| Compound | System | Theory | Remark | Mean adsorption energy per O atom (O taken from gaseous H2O minus H2, negative if exothermic) [eV] |
|---|---|---|---|---|
| O-atom adlayer on NiSi(010) (Ni/Si-terminated) | b < a < c setting, 5.2 O/nm² | BEEF-vdW on rescaled rev-vdW-DF2 geometries | the same calculation in rev-vdW-DF2 missed its lab check on pure metals | -1.16 |
| O-atom adlayer on CoAl(110) (Al/Co-terminated) | O coverage of 4.4 atoms/nm² | r2SCAN+rVV10 on rescaled rev-vdW-DF2 geometries | the same calculation in rev-vdW-DF2 missed its lab check on pure metals; the slab may have a lower magnetic state | -1.12 |